First-principles data

According to DFT-r2SCAN, the (010) MnFe2Co3 surface (Cmmm, #65) (4.0 Å thick) has a work function φ of 4.79 eV.
At the MACE-MPA-0 (machine-learned potential) level, ordered Fe6GaSi0.5Ge0.5 (I4/mmm, #139) shows an E_form of -0.15 eV/atom.
According to DFT-r2SCAN, Cl at the S position in lautite (CuAsS) (site fraction 1/8) has a N(E) within ~0.4 eV of E_F of 0.204 states/eV per atom.
According to DFT-r2SCAN, Ca at the Ba position in barium yttrium oxide (Fd-3m, #227) (site fraction 1/8) has an a of 9.913 Å, an average of the 4 shortest interatomic distances from the doping site of 2.320 Å and a relative variation of the volume per atom of -1.304 %.
According to DFT-r2SCAN, Zr2CoNiPd2Ge3 (Amm2, #38) has a Ni–neighbour distance averaged over the 10 closest atoms of 2.673 Å.
According to DFT-r2SCAN, a neutral Ag antisite on the Pt site (next to 12 Pt) in Pt7Ag (Fm-3m, #225) (32-site supercell) has a N(E) within ~0.4 eV of E_F of 1.073 states/eV per atom.
At the DFT-HSE06 level, Mn at the Fe position (next to 8 Fe) in Fe5Al (C2/m, #12) (site fraction 1/20) shows a N(E) within ~0.4 eV of E_F of 0.345 states/eV per atom, a spin polarization near E_F of -30.80 %, a total spin magnetic moment of the cell of 56.14 μB and a maximum atom-resolved spin moment of 3.705 μB.
According to r2SCAN+D3(BJ), Ca4Al3GaAs4O4 (Cm) (remark: doubtful: it includes the strain energy of another functional's geometry) has an energy of mixing ΔE_mix (reference states: CaAlAsO and CaGaAsO, both in space group P63mc) of 0.813 meV atom⁻¹.
At the r2SCAN+D3(BJ)-ATM level, In at the Sr position in orthorhombic SrCuO2 (site fraction 1/8) shows a N(E) within ~0.4 eV of E_F of 0.227 states/eV per atom.
According to DFT-PBEsol, the (11-20) CaLaAsSe surface (R3m, #160) (8.6 Å thick) has a γ_surf of 0.99 J/m².
At the DFT-HSE06 level, Cd substituting for Mg (site 3 of 3) in Mg5In6Ga (Immm) (20% Cd) shows a N(E) within ~0.4 eV of E_F of 0.353 states/eV per atom.
According to DFT-PBEsol, Sn at the Sc position (site 2 of 3) in ordered Sc0.75In0.25N (Pmmn, #59) (site fraction 1/12) has a substitution energy of 4.75 eV.